Calculations on In4Ga2P3As3 (P-4m2) with SG4 yield a C13 of 52.26 GPa, a C33 of 97.21 GPa, a C44 of 41.75 GPa, a polycrystalline Poisson's ratio ν (Hill average) of 0.290, a Vickers hardness (empirical model) of 4.922 GPa and a v_L (polycrystal) of 4.634 km s⁻¹. Calculations on B2MgMn2 (I4/mmm) with HSE06 (remark: doubtful: it relaxed to a cell whose proportions differ from the given one's by over 8%) yield a bulk modulus B of 80 GPa.